Q: What does DFT-r2SCAN give for the (11-20) TiMo$_2$ surface (P-3m1, trigonal) (8.8 Å film)?
A: The surface energy is 2.62 J/m².

Q: What does PET-OMat-S (machine-learned potential) give for the (010) Sc$_2$MnFeCGe$_2$ surface (Cm, monoclinic) (9.2 Å film)?
A: The surface energy is 1.85 J/m².

Q: What does PBEsol+U give for the (11-20) SrMnF$_6$ surface (R-3m, rhombohedral) (7.1 Å film)?
A: The surface energy is 0.28 J/m².

Task: estimate the PET-MAD-S 1.6 (machine-learned potential) result for the (100) Sc$_2$Cu$_2$Sn surface (P4/mbm, tetragonal) (10.6 Å film).
Answer: surface energy 1.56 J/m²

Task: estimate the DFT-r2SCAN result for the (010) Bi$_2$InSbTe$_6$ surface (Imm2, orthorhombic) (9.5 Å film) (remark: doubtful: it includes the strain energy of another functional's geometry).
Answer: surface energy 0.19 J/m²

Q: What does PET-OMat-S (machine-learned potential) give for the (010) MgCd$_3$HgTe$_5$ surface (Cm, monoclinic) (9.2 Å film)?
A: The surface energy is 0.19 J/m².

Task: estimate the DFT (LDA) result for the (010) Ca$_3$Ag$_2$Ge$_4$ surface (C2/m, monoclinic) (6.5 Å film) (remark: doubtful: it includes the strain energy of another functional's geometry).
Answer: surface energy 1.07 J/m²

Q: What does DFT (LDA) give for the (001) MoNi$_2$ surface (I4/mmm, tetragonal) (16.1 Å film) (remark: doubtful: it includes the strain energy of another functional's geometry)?
A: The surface energy is 2.65 J/m².